Calculated properties

hexagonal NbPbS$_{2}$ (No. 194); DFT-r2SCAN; formation energy from the elements -1.06 eV/atom